First-principles data

## Cr2ZrS4 (C2/m), spins alternating (010) planes
HSE results
calculated energy gap: 0.0 eV